First-principles data

At the DFT (PBEsol) level, Y2C(0001) in R-3m shows a specific surface energy of 0.82 J/m^2.

At the r²SCAN+rVV10 level, P2O3(104) in P2_1 shows a specific surface energy of 0.77 J/m^2.

According to DFT (r2SCAN), HgZr4N3(10-11) in P6_3/mmc has a specific surface energy of 1.79 J/m^2.

According to DFT (r2SCAN), Li3CaYSiN4(111) in C2/m has a specific surface energy of 1.16 J/m^2.

According to r²SCAN+U, Mn3(AsO4)2(210) in P4_332 has a specific surface energy of 0.83 J/m^2.

According to DFT (r2SCAN), ScCoRhGa(100) in F-43m has a specific surface energy of 2.12 J/m^2.

At the DFT (r2SCAN) level, LiHgGaS3(010) in Cc shows a specific surface energy of 0.35 J/m^2.

At the DFT (r2SCAN) level, TeSeO4(210) in Pmc2_1 shows a specific surface energy of 0.39 J/m^2.

At the r²SCAN+rVV10 level, the (201) surface of CdTe2 in Pa-3 shows a specific surface energy of 0.43 J/m^2.

At the DFT (r2SCAN) level, the (312) surface of V5Mn2Ru in P4/mmm shows a specific surface energy of 2.86 J/m^2.

At the r²SCAN+rVV10 level, BaCuP(10-11) in P6_3/mmc shows a specific surface energy of 0.86 J/m^2.

According to DFT (r2SCAN), the (001) surface of VNiPt in Imm2 (no spin) has a specific surface energy of 2.77 J/m^2.

According to r²SCAN+rVV10, Mg2In12Sn10PTe23(101) in Imm2 has a specific surface energy of 0.41 J/m^2.

According to DFT (r2SCAN), La2Al3Si3(01-12) in P3m1 has a specific surface energy of 0.89 J/m^2.

At the DFT (r2SCAN) level, Y4Mg3Si2(10-2) in P2/m shows a specific surface energy of 1.06 J/m^2.

At the DFT (r2SCAN) level, the (10-11) surface of ScInAl2O6 in P-3m1 shows a specific surface energy of 1.57 J/m^2.

According to r²SCAN+rVV10, ThCo(10-11) in P6_3/mmc (non-spin-polarized) has a specific surface energy of 1.63 J/m^2.

At the DFT (r2SCAN) level, Hf3Ni4Si4(121) in Immm (non-spin-polarized) shows a specific surface energy of 1.99 J/m^2.

At the DFT (r2SCAN) level, Ba4Sc3O8(001) in I4/mmm shows a specific surface energy of 0.57 J/m^2.

According to DFT (r2SCAN), UCo2B2(116) in I4/mmm has a specific surface energy of 2.28 J/m^2.

According to DFT (r2SCAN), LiCuZn4Al2O8(210) in Pm has a specific surface energy of 1.01 J/m^2.

At the DFT (PBEsol) level, Ni4CdGa3Pb(001) in P4/nmm (non-spin-polarized) shows a specific surface energy of 0.37 J/m^2.

According to DFT (r2SCAN), FeSbO4(210) in P-42_1m (remark: may be polar) has a specific surface energy of 1.39 J/m^2.

At the DFT (r2SCAN) level, LiLaPd6B(101) in P4/nmm shows a specific surface energy of 1.30 J/m^2.

According to DFT (r2SCAN), MgTi4C2N3(010) in Immm has a specific surface energy of 1.46 J/m^2.

At the DFT (r2SCAN) level, BiAlTeO6(010) in Pna2_1 shows a specific surface energy of 1.00 J/m^2.

At the DFT (r2SCAN) level, La6AgSb5(151) in Cmcm shows a specific surface energy of 0.65 J/m^2.

At the DFT (PBEsol) level, HfZrNi6(110) in Fm-3m (non-spin-polarized) shows a specific surface energy of 2.55 J/m^2.

According to DFT (r2SCAN), BaHf15O31(01-1) in P1 has a specific surface energy of 1.15 J/m^2.

At the DFT (r2SCAN) level, Zr4W3Re5(10-14) in R-3m shows a specific surface energy of 3.16 J/m^2.

At the r²SCAN+rVV10 level, CsRbPdGe2(011) in P-1 shows a specific surface energy of 0.31 J/m^2.

At the r²SCAN+rVV10 level, the (10-13) surface of WMoSe2S2 in P-6m2 (remark: may be polar) shows a specific surface energy of 1.20 J/m^2.